Computed values

compound & symmetry & theory & calculated max. energy gap near E$_{F}$ [eV] & calculated ε(lowest unoccupied) − ε(highest occupied) [eV] & max. atomic spin moment m$_{s}$ [Bohr magnetons] \\
\hline
ZnPVO5 & C2/c & hybrid DFT (HSE06) & 2.635 & 2.635 & 1.627 \\